Computed values

With HSE, we obtain for the silicon–strontium complex (Si_Hf–Sr_Hf) in monoclinic HfO2 [P2_1/c, monoclinic] (charge -1, spin 1/2, about C1 symmetry, nucleus: O with 3 Hf at 2.05 to 2.12 Å, 2.68 Å from the atom with the most spin) (remark: this charge is never the stable one) a net p-electron spin within the atom's projector augmented-wave sphere of 0.015 electrons.
With HSE06-D3(BJ)//r2SCAN+rVV10, we obtain for the etch step H(g) → H (on the site's neighbour Ge), with the surface's Ge-Ge parted (the first reaction of H• near the Ge-Ge back bond of (*Ge)3GeH) on H/Ge(111) at a coverage of one H on every top-layer Ge atom (1.25 nm² cell) (remark: its k-points omit Γ, so the gap may be too wide) a computed pre-reaction bandgap of the thin slab with surface states of 1.82 eV, a HOMO level of the slab before the etch step (E_vac = 0) of -4.86 eV, a LUMO level of the slab before the etch step (E_vac = 0) of -3.04 eV and a computed E_gap (thin slab, incl. surface states, products adsorbed) of 0.83 eV.
With PBEsol at r2SCAN's lattice, we obtain for La on Zr's site next to N on O's site in monoclinic ZrO2 [P21/c] (charge 0, at a 4-fold site of O, C1 symmetry, local vibrational mode: the only one, mainly a stretch of O-N) (remark: its lab check passed, but had no case like this; may lie within the host's longitudinal optical band) a harmonic vibrational wavenumber of 841 cm⁻¹.
With HSE06 on r2SCAN geometries, we obtain for an O atom (bonded to 3 In; 3.10 Å from the defect) at interstitial H (charge -1; as a hydroxyl; nearest metals In at 2.6 Å, In at 2.7 Å, In at 2.7 Å, In at 3.0 Å and In at 3.1 Å) in amorphous In-Zn mixed oxide with a molar In-to-Zn ratio of 5:1 (remark: such values missed their lab check; a learned potential made the glass; it may ionize in a larger cell; metals trap two of the electrons, and in HSE06 such forms are almost never as stable as charge +1; includes a lasting rearrangement of the glass) a ¹⁷O quadrupolar coupling constant C_Q of 6.83 MHz.
With PBEsol (partly with r2SCAN force constants) + T-matrix, we obtain for interstitial Mg in AlSb [F-43m] (charge +2) (remark: not checked against measurements; the defect's scattering is probably a little low; a charged defect's resonance can depend on the cell's size) a minimum resonant phonon-scattering frequency, sharp or broad, from the phase shifts δ(ω) of 2.9 THz.
With r²SCAN, we obtain for a regular As-As bond with an added S atom near the Al2O3/As-terminated In0.5Ga0.5As(001) interface (1.2 Å into the In0.5Ga0.5As from interface 1, the upper As-terminated (001) face of In0.5Ga0.5As against Al2O3) (remark: one site in one model; the passivant doesn't stay bonded at the defect; includes a wider rearrangement of the stack; not checked against measurements) a passivation reaction energy (negative if exothermic) exchanging atoms with orthorhombic S8 (Fermi level at mid-gap of In0.5Ga0.5As) of -0.68 eV and a passivation reaction energy (negative if exothermic) from H2S, releasing H2 (Fermi level at mid-gap of In0.5Ga0.5As) of -0.40 eV.
Calculations on a Ti atom (in C3H8O2Ti; bonded to 2 O, and to 2 O of the surface) of the adsorbed product of the step (O)2Ti(OiPr)2* + H2O → (O)2Ti(OH)(OiPr)* + iPrOH (earlier: Ti(OiPr)4 binds at O-H and loses OiPr as iPrOH, then the grafted group loses OiPr as iPrOH to another O-H) on OH-terminated anatase TiO2(001) (4.7 terminal OH nm⁻²) (coverage 0.78 per nm²) with PBEsol ΔSCF on r2SCAN+rVV10 geometries (remark: not checked against measurements; the real surface's full reconstruction is left out; the product may have lower forms; less sure for a transition metal in a compound) yield a core-level Ti 2p3/2 binding-energy shift (relative to Ti bonded to 4 O in gaseous Ti(OiPr)4) of 0.44 eV.
With HSE06 on r2SCAN geometries, we obtain for an O atom (bonded to 3 In and 1 Zn at 2.01 to 2.25 Å) in amorphous In-Zn mixed oxide with a molar In-to-Zn ratio of 2:1 (defect-free, quenched sample 7) (remark: such values missed their lab check; a learned potential made the glass) a ¹⁷O quadrupolar coupling constant C_Q of 2.69 MHz.